{"formula": "tetragonal V4Al3", "sg": "I4/mmm", "xc": "PET-OMat-S (machine-learned potential)", "bulk modulus [GPa]": 143}
{"formula": "monoclinic CoNi3Fe2", "sg": "P2/m", "xc": "SevenNet-l3i5 (machine-learned potential)", "bulk modulus [GPa]": 202}
{"formula": "rhombohedral Ta2CSe2", "sg": "R-3m", "xc": "rVV10", "bulk modulus [GPa]": 67}
{"formula": "tetragonal Y4HfRu", "sg": "P4/mmm", "xc": "PET-MAD-S 1.6 (machine-learned potential)", "bulk modulus [GPa]": 52}
{"formula": "cubic ScPtAs", "sg": "F-43m", "xc": "WC", "bulk modulus [GPa]": 129}
{"formula": "cubic Y6InSnC2", "sg": "Fm-3m", "xc": "MACE-MPA-0 (machine-learned potential)", "bulk modulus [GPa]": 82}
{"formula": "tetragonal Pb4CdTe5", "sg": "I4/m", "xc": "PBEsol", "bulk modulus [GPa]": 46}
{"formula": "W2MoPt", "sg": "P4/mmm", "xc": "PET-OMAD-S (machine-learned potential)", "bulk modulus [GPa]": 303}